Calculated properties

compound	symmetry	functional	bandwidth-efficiency product [GHz]	quantum efficiency at 430 nm [%]
PSe	P21/c	a photodiode's simulation (drift-diffusion, with HSE06's gap and AMSET on r2SCAN's bands)	0.00	0.00